DFT results

monocation [Co(NH₂OH)(OH)(H₂O)₄]⁺ in water solution, octahedral, quartet, ligand bound by 1 amine N, protonated at O on N; ligand, in any protonation state: hydroxylamine | ωB97M-V/SMD//B3LYP-D4 with no outer waters | Wiberg bond order from Co to the ligand's amine N 0.20 | Wiberg bond order from Co to hydroxide 0.29 | lowest Wiberg bond order from Co to water 0.13 | highest Wiberg bond order from Co to water 0.14